DFT results

Q: What does MACE-MPA-0 (machine-learned potential) give for diamond cubic Si?
A: The shear modulus (Hill average) is 49.18 GPa, the Young's modulus (Hill average) is 124.0 GPa, the elastic constant C11 is 127.3 GPa, the elastic constant C12 is 65.86 GPa, the elastic constant C44 is 67.38 GPa and the Poisson's ratio (Hill average) is 0.261.
When it is measured, the shear modulus is 65 GPa, the Young's modulus is 169 GPa (along cantilever length), the C11 is 166 GPa (cubic, single crystal, 298 K), the C12 is 64 GPa (cubic, single crystal, 298 K, adiabatic), the C44 is 79.6 GPa (single crystal, 298 K, adiabatic) and the Poisson's ratio is 0.22 (298 K).

Task: estimate the MACE-MPA-0 (machine-learned potential) result for V5Mn5Si6 (vanadium manganese silicide) in P31m, trigonal (remark: not the ground state).
Answer: shear modulus (Hill average) 94.63 GPa, Young's modulus (Hill average) 236.3 GPa, elastic constant C11 298.7 GPa, elastic constant C12 124.8 GPa, elastic constant C13 66.84 GPa and elastic constant C33 298.7 GPa

Task: estimate the MACE-MPA-0 (machine-learned potential) result for LiScO2 in P41212.
Answer: shear modulus (Hill average) 17.56 GPa, Young's modulus (Hill average) 47.48 GPa, elastic constant C11 64.73 GPa, elastic constant C12 54.59 GPa, elastic constant C13 37.58 GPa and elastic constant C33 92.69 GPa

Task: estimate the SevenNet-l3i5+D3(BJ) (machine-learned potential) result for HfZr2Se6 (hafnium zirconium selenide) in C2/m, monoclinic.
Answer: shear modulus (Hill average) 21.01 GPa, Young's modulus (Hill average) 53.20 GPa and Poisson's ratio (Hill average) 0.266